First-principles data

Compound	Symmetry	Case	Functional	Electron effective mass [electron masses]
bismuth trifluoride	Pm-3m	-	DFT-PBE	0.45
NbO6Rb2Ta	Pmm2	at 5 GPa	DFT (r2SCAN)	0.49